DFT results

Q: What does GGA-PBEsol give for SrSbAs [Cmcm]?
A: The calculated band gap is 0.00 eV.

Q: What does optPBE-vdW give for stannite Cu2HgSe4Sn [I-42m]?
A: The calculated band gap is 0.00 eV.
As measured, it has a band gap of 0.17 eV (stannite, 300 K, direct).

Task: estimate the HSE12s result for Cd2Cu2MgSr [P-3m1].
Answer: calculated band gap 0.00 eV

Task: estimate the HSE result for Au2Cd3 [P-3m1].
Answer: calculated band gap 0.00 eV

Task: estimate the HSE result for CdSnZn2Te4 [I-4] (+1.5% uniaxial strain along [001], other dimensions held).
Answer: calculated band gap 0.94 eV

Task: estimate the LDA (VWN) result for RuCu3Al4 [Cmmm].
Answer: calculated band gap 0.00 eV

Q: What does QSGW give for GeLiPdY [F-43m]?
A: The calculated band gap is 0.71 eV.

Task: estimate the HSE result for cubic Ca2Sn [Fm-3m] (+2% uniaxial strain along [001], other dimensions held).
Answer: calculated band gap 1.01 eV
Experimentally, unstrained Ca2Sn (PbCl2 type, Pnma) has a band gap of 0.9 eV.

Q: What does HISS give for NbNi2Si3 [P-4m2] (on the lattice of VNi2Si3)?
A: The calculated band gap is 0.00 eV.

Q: What does HSE give for GaBNAs [Pmc21] (on the lattice of GaBNP)?
A: The calculated band gap is 0.81 eV.

Task: estimate the WC result for Al3As2P [I-4m2] (at 3 GPa).
Answer: calculated band gap 1.28 eV

Q: What does HSE06+D3(BJ) give for BiInSeSn [P3m1]?
A: The calculated band gap is 0.27 eV.